First-principles data

LaMnAgSi2 in I-4m2, no. 119 / r2SCAN / quadrupole coupling size (Mn): 18.9 MHz / highest NQR line (Mn): 5.68 MHz / field gradient Vzz (Ag): -0.36 ×10²¹ V/m² / field gradient's asymmetry (Ag): 0.00 / field gradient Vzz (Si): -2.46 ×10²¹ V/m² / field gradient's asymmetry (Si): 0.88
NaTaOCl4 in C2 / r2SCAN+rVV10 / quadrupole coupling size (Ta): 4509 MHz / highest NQR line (Ta): 966 MHz / field gradient Vzz (O): -0.87 ×10²¹ V/m² / field gradient's asymmetry (O): 0.63 / quadrupole coupling size (O): 0.542 MHz / highest NQR line (O): 0.152 MHz
C15H23NO in C2, no. 5 / r2SCAN+rVV10 / quadrupole coupling size (N): 4.29 MHz / highest NQR line (N): 3.95 MHz
RbI2Br4 in Fddd, no. 70 / r2SCAN+rVV10 / quadrupole coupling size (I): 2426 MHz / highest NQR line (I): 703 MHz / field gradient Vzz (Br): 41.3 ×10²¹ V/m² / field gradient's asymmetry (Br): 0.57 / quadrupole coupling size (Br): 308 MHz / highest NQR line (Br): 162 MHz
Ni2Rh9Cu in P4/mmm, no. 123 / r2SCAN / quadrupole coupling size (Cu): 0.547 MHz / highest NQR line (Cu): 0.273 MHz
Ba2Fe2OS2F2 in I4/mmm / r2SCAN / quadrupole coupling size (S): 4.57 MHz / highest NQR line (S): 2.29 MHz / field gradient Vzz (F): 1.46 ×10²¹ V/m² / field gradient's asymmetry (F): 0.00
BaMgIn2 in R-3m, no. 166 / r2SCAN / quadrupole coupling size (Mg): 7.83 MHz / highest NQR line (Mg): 2.35 MHz / field gradient Vzz (In): 1.12 ×10²¹ V/m² / field gradient's asymmetry (In): 0.00 / quadrupole coupling size (In): 21.0 MHz / highest NQR line (In): 3.49 MHz
Ca2NiIr3Ga4 in P-4m2, no. 115 / r2SCAN / quadrupole coupling size (Ni): 4.32 MHz / highest NQR line (Ni): 2.16 MHz